Calculated properties

At the r2SCAN+rVV10 level, a neutral vacant oxygen site (VO) in Mo₂FeAgO₈ (C2/m) shows a vacancy-induced change in total magnetic moment of 0.50 μB. At the r2SCAN level, a neutral vacant yttrium site (VY) in Fe₂YGdO₆ (Pmc2₁) shows a vacancy-induced change in total magnetic moment of 1 μB. At the r2SCAN+rVV10 level, a neutral vacant selenium site (VSe) in In₃Cd₂Ag₃Se₈ (P4̄) shows a vacancy-induced change in total magnetic moment of 0.00 μB. According to r2SCAN+U, a neutral vacant vanadium site (Va_V) in V₂Ga₄O₉ (C2/m) has a vacancy-induced change in total magnetic moment of 1 μB. At the r2SCAN level, a neutral N vacancy in HfTi2N2 (C2/m) shows a vacancy-induced change in total magnetic moment of 0.00 μB. According to r2SCAN, a neutral vacant sulfur site (VS) in CdHgMg₂S₄ (I4̄2m) has a vacancy-induced change in total magnetic moment of 0.00 μB. According to r2SCAN, a neutral vacant copper site (VCu) in PtCuPSe₂ (Cmc2₁) has a vacancy-induced change in total magnetic moment of 0.00 μB. According to r2SCAN, a neutral vacant copper site (VCu) in CdCu₂SiSeS₃ (Cm) has a vacancy-induced change in total magnetic moment of 0.00 μB. According to r2SCAN, a neutral monovacancy (VBi) in rhombohedral bismuth (R3̄m) has a vacancy-induced change in total magnetic moment of 0.00 μB. According to r2SCAN, a neutral vacant oxygen site (VO) in MgTa₂O₆ (magnesium tantalate) (Pbcn) has a vacancy-induced change in total magnetic moment of 0.00 μB. According to r2SCAN, a neutral vacant copper site (VCu) in stannite CdCu₂SiTe₄ has a vacancy-induced change in total magnetic moment of 0.00 μB. According to r2SCAN, a neutral Ge vacancy in Zr2GeN (P63/mmc) has a vacancy-induced change in total magnetic moment of 0.00 μB.